DFT results

At the r2SCAN meta-GGA level, V on Ta's site in amorphous Ni50Ta50 (mean over sites) (remark: not checked against measurements; a learned potential made the glass; only 2 sites gave a value) shows a substitution energy relative to bulk V and bulk Ta of -0.12 eV.
At the PBEsol on r2SCAN geometries level, platinum in place of an tantalum atom in amorphous Ir45Ta55 (mean over sites) (remark: not checked against measurements; a learned potential made the glass; only 2 sites gave a value) shows a substitution energy relative to bulk Pt and bulk Ta of -0.51 eV.
At the r2SCAN+rVV10 on rescaled rev-vdW-DF2 geometries level, Mo in place of one N atom 4.8 Å below the N-terminated ε-TaN(10-11) surface (Mo relaxes off the site) (remark: the same calculation in rev-vdW-DF2 missed its lab check on pure metals; metastable, as a structure with a displaced host atom lies over 1 eV lower) shows a defect formation energy of substitutional Mo at N site, referenced to elemental solid Mo and gaseous NH3 minus 3/2 H2 of 9.41 eV.
According to RPBE on rescaled rev-vdW-DF2 geometries, substitutional Rh at the Ru site 4.2 Å below the Ru/Si-terminated (110) surface of CsCl-type RuSi (remark: the same calculation in rev-vdW-DF2 missed its lab check on pure metals) has a substitution energy E_sub (Rh on the Ru site, elemental solid reference states) of -0.08 eV.
According to RPBE on rescaled rev-vdW-DF2 geometries, palladium substituting for a single silicon atom 3.1 Å beneath the nickel-terminated (100) surface of delta-Ni2Si (axes b < a < c) (remark: the same calculation in rev-vdW-DF2 missed its lab check on pure metals; the clean slab may be magnetic; a whole plane shifted sideways, so it may depend on the slab's size) has a substitution energy E_sub (Pd on the Si site, elemental solid reference states) of 2.06 eV.
At the PBEsol on r2SCAN geometries level, lanthanum in place of an titanium atom in amorphous Ru50Ti50 (mean over sites) (remark: not checked against measurements; a learned potential made the glass; only 1 site gave a value) shows a substitution energy relative to bulk La and bulk Ti of 2.00 eV.
At the RPBE on rescaled rev-vdW-DF2 geometries level, Pd in place of one Ni atom 1.7 Å below the ferromagnetic Ni(100) surface (remark: the same calculation in rev-vdW-DF2 missed its lab check on pure metals) shows a formation energy of substitutional Pd on the Ni site, referenced to solid Pd and ferromagnetic solid Ni of 0.26 eV and an energy of the impurity at this site relative to the same kind of site 5.2 Å deep (negative means more stable here) of 0.06 eV.
At the r2SCAN+rVV10 on rescaled rev-vdW-DF2 geometries level, one Sn atom filling a single Ti vacancy 0.2 Å beneath the Si/Ti-terminated (0001) facet of Ti5Si3 (remark: the same calculation in rev-vdW-DF2 missed its lab check on pure metals; the slab may have a lower magnetic state) shows a formation energy of substitutional Sn on the Ti site (relative to bulk solid α-Sn and Ti) of 0.18 eV and an energy of the impurity at this site relative to the same kind of site 5.1 Å deep (negative means more stable here) of -2.05 eV.
According to rev-vdW-DF2, substitutional H at the Pt site 4.0 Å below the Si-terminated PtSi(011) surface (axes b < a < c, H sits at the side of the vacancy, whose formation is included) (remark: this method missed its lab check on pure metals) has a replacement energy of Pt by H, with ½ H2(g) as the H source and solid Pt as the Pt reservoir of 2.19 eV.
At the r2SCAN+rVV10 on rescaled rev-vdW-DF2 geometries level, one titanium atom incorporated on the cobalt sublattice of CoSi2 at 1.9 Å below the Co/Si-terminated (110) face (Ti relaxes off the site) (remark: the same calculation in rev-vdW-DF2 missed its lab check on pure metals; metastable, as the impurity lies lower away from the site) shows a formation energy of substitutional Ti on the Co site, referenced to solid Ti and ferromagnetic solid Co of 1.12 eV.
According to r2SCAN meta-GGA, V substituted at the Ta position in non-crystalline Ta4N (mean over sites) (remark: not checked against measurements; a learned potential made the glass) has a substitution energy relative to bulk V and bulk Ta of -0.20 eV.
At the PBEsol on r2SCAN geometries level, gold in place of an tantalum atom in amorphous Ta39Al14N47 (mean over sites) (remark: not checked against measurements; a learned potential made the glass) shows a substitution energy relative to bulk Au and bulk Ta of 2.69 eV.
According to RPBE on rescaled rev-vdW-DF2 geometries, magnesium replacing one silicon atom 4.6 Å beneath the C54-phase TiSi2(131) surface terminated by silicon and titanium (axes a < b < c) (remark: the same calculation in rev-vdW-DF2 missed its lab check on pure metals) has a substitution energy E_sub (Mg on the Si site, elemental solid reference states) of 1.54 eV.
At the r2SCAN meta-GGA level, Li on Mo's site in amorphous Mo2C (mean over sites) (remark: not checked against measurements; a learned potential made the glass) shows a substitution energy relative to bulk Li and bulk Mo of 0.45 eV.
According to RPBE on rescaled rev-vdW-DF2 geometries, Zn in place of one Cu atom 1.8 Å below the Cu(100) surface (remark: the same calculation in rev-vdW-DF2 missed its lab check on pure metals) has a substitution energy E_sub (Zn on the Cu site, elemental solid reference states) of -0.19 eV and an energy of the impurity at this site relative to the same kind of site 5.4 Å deep (negative means more stable here) of 0.04 eV.
According to RPBE on r2SCAN geometries, lithium in place of an zirconium atom in amorphous ZrB2 (mean over sites) (remark: not checked against measurements; a learned potential made the glass) has a substitution energy relative to bulk Li and bulk Zr of 1.66 eV.
According to RPBE on rescaled rev-vdW-DF2 geometries, Ag in place of one Mo atom 1.2 Å below the Si-terminated hexagonal MoSi2(10-11) surface (Ag relaxes off the site) (remark: the same calculation in rev-vdW-DF2 missed its lab check on pure metals) has a substitution energy E_sub (Ag on the Mo site, elemental solid reference states) of 1.85 eV and an energy of the impurity at this site relative to the same kind of site 4.6 Å deep (negative means more stable here) of -1.60 eV.
According to PBEsol on r2SCAN geometries, titanium in place of an tungsten atom in amorphous W39Si23N38 (mean over sites) (remark: not checked against measurements; a learned potential made the glass) has a substitution energy relative to bulk Ti and bulk W of -1.99 eV.
According to RPBE on r2SCAN geometries, titanium in place of an ruthenium atom in amorphous Ru46W28N26 (mean over sites) (remark: not checked against measurements; a learned potential made the glass; only 2 sites gave a value) has a substitution energy relative to bulk Ti and bulk Ru of -1.91 eV.
According to PBEsol on r2SCAN geometries, lanthanum in place of an tungsten atom in amorphous W64B20N16 (mean over sites) (remark: not checked against measurements; a learned potential made the glass) has a substitution energy relative to bulk La and bulk W of 1.66 eV.
At the rev-vdW-DF2 level, one hydrogen atom incorporated on the silicon sublattice of TiSi at 5.0 Å below the Si/Ti-terminated (210) face (axes b < c < a, H sits at the side of the vacancy, whose formation is included) (remark: this method missed its lab check on pure metals) shows a replacement energy of Si by H, with ½ H2(g) as the H source and solid Si as the Si reservoir of 1.84 eV.
According to r2SCAN meta-GGA, indium in place of an titanium atom in amorphous Ti47N33O20 (mean over sites) (remark: not checked against measurements; a learned potential made the glass) has a substitution energy relative to bulk In and bulk Ti of 5.21 eV.
According to r2SCAN meta-GGA, boron in place of an tungsten atom in amorphous Ru46W28N26 (mean over sites) (remark: not checked against measurements; a learned potential made the glass; only 2 sites gave a value) has a substitution energy relative to bulk B and bulk W of 1.27 eV.
At the rev-vdW-DF2 level, H substituting for one Pd atom at a depth of 2.3 Å in Pd(111) (H sits at the side of the vacancy, whose formation is included) (remark: this method missed its lab check on pure metals) shows a replacement energy of Pd by H, with ½ H2(g) as the H source and solid Pd as the Pd reservoir of 0.85 eV and an energy of the impurity at this site relative to the same kind of site 4.5 Å deep (negative means more stable here) of -0.15 eV.